Simulation summary

Within r2SCAN, an isolated Bi impurity in TiRu3O8 in Immm, #71 (remark: it replaces Ru; with a chemical potential of -1.38 eV for the replaced atom) is found to have a heat of solution from its element of -0.36 eV. A dilute Ga solute in Hf3Si2 in P4/mbm was studied in r2SCAN (remark: it replaces Si; with a chemical potential of -1.33 eV for the replaced atom), where its heat of solution from its element equals -0.55 eV. Within r2SCAN, an isolated Ga impurity in omega-Zr in P6/mmm, #191 (remark: it replaces Zr) is found to have a heat of solution from its element of -0.64 eV, a heat of solution at saturation of 0.95 eV and a change of volume of -6.8 Å³ per solute atom. Within r2SCAN, an isolated Te impurity in C49 TiSi2 in Cmcm, #63 (remark: it replaces Si; with a chemical potential of -0.05 eV for the replaced atom) is found to have a heat of solution from its element of 2.29 eV. Within r2SCAN, an isolated As impurity in orthorhombic Pt3Si (remark: it replaces Si; with a chemical potential of -2.41 eV for the replaced atom) is found to have a heat of solution from its element of -0.47 eV. An isolated Ti impurity in FeCoSi in Pnma, #62 was studied in r2SCAN (remark: it replaces Fe; with a chemical potential of -0.18 eV for the replaced atom), where its heat of solution from its element equals -0.86 eV. Within r2SCAN, an isolated Y impurity in V3GeC in Cmcm, #63 (remark: it replaces V; with a chemical potential of -0.37 eV for the replaced atom) is found to have a heat of solution from its element of 1.55 eV. Within r2SCAN, a dilute Al solute in lautite (CuAsS) in Pnma (remark: it replaces As; with a chemical potential of -0.06 eV for the replaced atom) is found to have a heat of solution from its element of -0.49 eV. An isolated Si impurity in In3Te4 in R-3m, #166 was studied in r²SCAN+rVV10 (remark: it replaces In; with a chemical potential of -0.52 eV for the replaced atom), where its heat of solution from its element equals 0.65 eV. An isolated Sb impurity in NbSiAs in P4/nmm, #129 was studied in r2SCAN (remark: it replaces As; with a chemical potential of -0.63 eV for the replaced atom), where its heat of solution from its element equals 0.19 eV. Within r2SCAN, an isolated Zn impurity in Ti5Si3 in P6_3/mcm, #193 (remark: it replaces Si; with a chemical potential of -2.13 eV for the replaced atom) is found to have a heat of solution from its element of -0.30 eV. Within r2SCAN, a dilute B solute on Ge's site in MnGe in P213 (remark: with a chemical potential of 0.0 eV for the replaced atom) is found to have a heat of solution from its element of 1.33 eV. Within r2SCAN, an isolated Si impurity in Ru4Al3B2 in P4/mmm, #123 (remark: it replaces Al; with a chemical potential of -1.45 eV for the replaced atom) is found to have a heat of solution from its element of -1.44 eV. An isolated Si impurity in Mg5Pd2 in P6_3/mmc, #194 was studied in r2SCAN (remark: it replaces Mg; with a chemical potential of -0.11 eV for the replaced atom), where its heat of solution from its element equals -0.52 eV. An isolated In impurity in hexagonal graphite (C) was studied in r²SCAN+rVV10 (remark: it replaces C), where its heat of solution from its element equals 9.57 eV, its heat of solution at saturation equals 9.57 eV, its change of volume equals 9.3 Å³ per solute atom and its strongest binding with a neighbouring vacancy equals 9.26 eV. An isolated Pd impurity in EuCdPb in P6_3mc, #186 was studied in r2SCAN (remark: it replaces Cd; with a chemical potential of -0.29 eV for the replaced atom), where its heat of solution from its element equals -0.66 eV.